trigonal Al5As3BN3 (P3m1, trigonal), neutral B-on-Al antisite defect (site 1 of 5), 48-atom supercell / vdW-DF3-opt1 / near-Fermi-level density of states (DOS, window half-width ≈ 0.4 eV): 0.120 states/eV per atom
tetragonal CuMn5S8 (I-4m2, tetragonal) / r²SCAN-L / near-Fermi-level density of states (DOS, window half-width ≈ 0.4 eV): 0.591 states/eV per atom / spin polarization P close to the Fermi level: -43.64 % / largest local magnetic moment (spin contribution): 3.720 μ_B
orthorhombic Co2Ge2Y (Cmme, orthorhombic), Zn-on-Co substitution (5-fold site), substituted fraction x = 1/12 / HSE06 / near-Fermi-level density of states (DOS, window half-width ≈ 0.4 eV): 0.394 states/eV per atom
tetragonal Au3MoPd12 (P4/mmm, tetragonal), Ni-on-Au substitution (site 2 of 2), substituted fraction x = 1/6 / PBEsol / near-Fermi-level density of states (DOS, window half-width ≈ 0.4 eV): 1.185 states/eV per atom / spin polarization P close to the Fermi level: -8.21 % / largest local magnetic moment (spin contribution): 0.756 μ_B
L12 TaCo3 (Pm-3m), Sn substituting for Co, 1 in 24 / LDA / near-Fermi-level density of states (DOS, window half-width ≈ 0.4 eV): 1.036 states/eV per atom
rhombohedral Cu6Pt (R-3m, rhombohedral), Ag-on-Pt substitution, substituted fraction x = 1/4 / SG4 / near-Fermi-level density of states (DOS, window half-width ≈ 0.4 eV): 0.306 states/eV per atom
tetragonal Ni2PdTi (P4/mmm, tetragonal) / MS0 (remark: doubtful: the average over energy may be far from the value at the Fermi level itself, and can even change the other way) / near-Fermi-level density of states (DOS, window half-width ≈ 0.4 eV): 0.607 states/eV per atom
triclinic As2Sc6SeTe3 (P-1, triclinic), I-on-Te substitution (site 1 of 2), substituted fraction x = 1/9 / r²SCAN+SOC / near-Fermi-level density of states (DOS, window half-width ≈ 0.4 eV): 0.512 states/eV per atom
tetragonal Mn3NbTi2 (P4/mmm, tetragonal), neutral missing Mn atom (next to 8 Ti), 24-atom supercell / r2SCAN (remark: doubtful) / near-Fermi-level density of states (DOS, window half-width ≈ 0.4 eV): 0.805 states/eV per atom / spin polarization P close to the Fermi level: -54.24 % / total magnetic moment per cell: 4.808 μ_B / largest local magnetic moment (spin contribution): 3.098 μ_B
orthorhombic CuMg5Pd2 (Pbam, orthorhombic) / r²SCAN+rVV10 / near-Fermi-level density of states (DOS, window half-width ≈ 0.4 eV): 0.314 states/eV per atom
cubic O2Ru (Pa-3, cubic), Si-on-O substitution, with 3.12% silicon / r2SCAN / near-Fermi-level density of states (DOS, window half-width ≈ 0.4 eV): 0.506 states/eV per atom
CaPd2PAs (I4mm), Bi substituting for As, 1 in 9 / LDA / near-Fermi-level density of states (DOS, window half-width ≈ 0.4 eV): 0.413 states/eV per atom